Calculated properties

InGaZnO4 with an amorphous structure, Ga atom (bonded to 4 O; 2.39 Å from the defect) at interstitial H (charge -1; as a hydroxyl; nearest metals Zn at 2.3 Å, Ga at 2.4 Å, Zn at 2.6 Å, Ga at 2.7 Å and Zn at 2.7 Å)
functional: HSE06 on r2SCAN geometries
remark: such values missed their lab check; a learned potential made the glass; the structure isn't a minimum in HSE06; it may ionize in a larger cell; metals trap two of the electrons, and in HSE06 such forms are almost never as stable as charge +1; includes a lasting rearrangement of the glass
⁷¹Ga QCC (C_Q): 26.7 MHz

Ga2O3 with an amorphous structure, Ga atom (bonded to 4 O; 3.43 Å from the defect) at an O vacancy (charge 0; the missing O was bonded to 4 Ga; nearest metals Ga at 1.5 Å, Ga at 1.8 Å, Ga at 2.3 Å, Ga at 2.3 Å and Ga at 3.4 Å)
functional: LAK on r2SCAN geometries
remark: such values missed their lab check; a learned potential made the glass
⁷¹Ga QCC (C_Q): -22.6 MHz

amorphous In-Ga-Zn oxide (In:Ga:Zn = 1:3:2), Ga atom (bonded to 4 O at 1.81 to 1.91 Å), defect-free, quenched sample 3
functional: r2SCAN with semicore states
remark: such values missed their lab check; a learned potential made the glass
⁷¹Ga QCC (C_Q): 19.3 MHz

amorphous GaZnO_x (Ga/Zn = 5/1), Ga atom (bonded to 4 O at 1.78 to 1.90 Å), defect-free, melt-quenched sample 1
functional: LAK on r2SCAN geometries
remark: such values missed their lab check; a learned potential made the glass; the sign means little, as η is near 1
⁷¹Ga QCC (C_Q): -16.3 MHz

amorphous InGaO_x (In/Ga = 3/1), Ga atom (bonded to 4 O at 1.84 to 1.88 Å), defect-free, melt-quenched sample 4
functional: r2SCAN with semicore states
remark: such values missed their lab check; a learned potential made the glass
⁷¹Ga QCC (C_Q): 19.7 MHz

amorphous indium gallium zinc oxide with an atomic ratio of In:Ga:Zn = 1:2:1, Ga atom (bonded to 4 O; 3.79 Å from the defect) at interstitial H (charge -1; as H on metal; nearest metals In at 1.8 Å, In at 2.6 Å, In at 3.2 Å, In at 3.4 Å and Ga at 3.4 Å)
functional: DFT (r2SCAN)
remark: such values missed their lab check; a learned potential made the glass; usually not the lowest form at this charge; the sign means little, as η is near 1
⁷¹Ga QCC (C_Q): 6.0 MHz
ηQ: 0.99

amorphous InGaO_x (In/Ga = 1/5), Ga atom (bonded to 4 O at 1.85 to 1.89 Å) (the higher in coupling of 2 such), defect-free, melt-quenched sample 2
functional: LAK on r2SCAN geometries
remark: such values missed their lab check; a learned potential made the glass
⁷¹Ga QCC (C_Q): 21.0 MHz

amorphous indium gallium zinc oxide with an atomic ratio of In:Ga:Zn = 2:3:1, Ga atom (bonded to 4 O; 3.94 Å from the defect) at interstitial H (charge +1; as a hydroxyl; nearest metals Ga at 2.4 Å, In at 2.4 Å, Zn at 2.5 Å, Ga at 2.6 Å and Ga at 2.9 Å)
functional: LAK on r2SCAN geometries
remark: such values missed their lab check; a learned potential made the glass
⁷¹Ga QCC (C_Q): -14.3 MHz